First-principles data

| formula | symmetry | case | method | remark | result |
|---|---|---|---|---|---|
| the gas-phase dissociation ZnEt(nBu) → Zn(nBu) + C2H5 | - | - | PBE0-D3(BJ)//ωB97X-D3(BJ) | not checked against measurements | bond dissociation energy (BDE) at 0 K 2.71 eV |
| Ta(HF)(NH)F* → Ta(NH)F* + HF* on the N-terminated ε-TaN(10-11) surface | - | - | rev-vdW-DF2 | freeing the products takes more than this barrier; a reactant or product has no intact minimum | TS Ta···F distance (bond cleavage) 3.42 angstrom; transition-state imaginary-mode wavenumber with immobile slab atoms, sign dropped 25 cm^-1; Bader charge on the adsorbate in the transition state (net) 0.21 e; ZPE correction to E_a,fwd 0.07 eV |
| gas-phase reaction Fe(CO)4(OH2) → Fe(CO)4 + H2O | - | - | ωB97M(2)//PBE0-D3(BJ) | this method missed its lab check; far from the other functionals; a ground state's spin is unsure | bond-breaking enthalpy at 298 K 106.6 kJ/mol |
| gas-phase dissociative electron attachment e⁻ + SiH(OEt)3 → SiH(OEt)2 + OEt⁻ | - | - | B2GP-PLYP-D3(BJ)//ωB97X-D3(BJ) | not checked against measurements | minimum energy thermochemically required for the reaction at 0 K 3.59 eV |
| isolated neutral Na–Ga atom pair | - | lowest state found, referenced to the free atoms | scalar-relativistic Hartree-Fock | not checked against measurements | V(r = 0.45 Å) 929.7 eV; V(r = 0.5 Å) 684.4 eV; V(r = 0.6 Å) 397.3 eV; V(r = 0.7 Å) 245.3 eV; V(r = 0.8 Å) 149.4 eV; V(r = 0.9 Å) 90.22 eV |
| a-InGaZnO (In:Ga:Zn = 2:1:3) | - | Ga atom (bonded to 4 O at 1.83 to 1.87 Å), pristine structure from quench run 2 | LAK on r2SCAN geometries | such values missed their lab check; a learned potential made the glass | ⁷¹Ga quadrupole coupling C_Q (eQV_zz/h) -8.4 MHz |
| C (carbon) | Fd-3m | Si–N complex (SiC–NC), lowest-energy structure taken separately for each charge | HSE06 | - | defect relaxation volume for q = 0 10.1 Å3; min. slope of formation energy vs. (001) biaxial tensile strain across orientational variants of the defect, charge 0 -565 meV/%; largest (most positive or least negative) strain derivative of the formation energy among defect orientations, (001) biaxial tension, q = 0 -436 meV/%; strain derivative of the defect formation energy for uniaxial stress along [110] (tensile strain positive), charge state 0, minimum over defect orientations -368 meV/%; strain sensitivity of the defect formation energy under [110] uniaxial tensile stress, signed maximum over orientations (q = 0) -189 meV/% |
| an isolated pair of neutral Cs and Hg atoms | - | lowest electronic state found, relative to the separate atoms | scalar-relativistic MP2 | not checked against measurements | V(r = 0.45 Å) 6477.9 eV; V(r = 0.5 Å) 4706.8 eV; V(r = 0.6 Å) 2641.9 eV; V(r = 0.7 Å) 1536.3 eV; V(r = 0.8 Å) 940.1 eV; V(r = 0.9 Å) 592.1 eV |
| MoF⁻ formation by electron attachment to gas-phase MoSF with loss of a neutral sulfur atom | - | - | r2SCAN-D4//ωB97X-D3(BJ) | not checked against measurements; a ground state's spin is unsure | minimum energy thermochemically required for the reaction at 0 K 4.06 eV |
| HfO2 | Pca21 | As on O's site, on the 4a site with 3 Hf + 1 O neighbours at a mean 2.21 Å | r2SCAN with HSE06 band edges | a further charge may be stable; this method missed its lab check | highest thermodynamically stable charge state 5 e; lowest value of q among the stable charge states -1 e |
| amorphous In-Ga-Zn oxide (In:Ga:Zn = 1:1:4) | - | O atom (bonded to 3 Zn; 3.76 Å from the defect) at an O vacancy (charge 0; the missing O was bonded to 1 In, 1 Ga and 2 Zn; nearest metals Ga at 1.6 Å, Zn at 1.7 Å, In at 2.4 Å, Zn at 2.6 Å and Zn at 3.3 Å) | r2SCAN | such values missed their lab check; a learned potential made the glass | C_Q (e²qQ/h) of ¹⁷O -3.79 MHz; quadrupole asymmetry parameter η 0.67 |
| second transition state in the aqueous cleavage of the Si-O bond of Si(CH3)2(CH2OC(O)(C(CH3)(=CH2)))-OCH2CH3 by acid hydrolysis with H3O⁺ | - | 3 further explicit waters, etchant at 1 mol/L, associative path; at this point: Si-O breaks and H transfer | ωB97M-V/SMD//B3LYP-D4 | - | Wiberg bond index (WBI) for the Si-O bond to the departing group 0.10; IAO atomic charge at the Si centre 1.53 e; partial charge on the leaving oxygen from intrinsic atomic orbital analysis -0.63 e |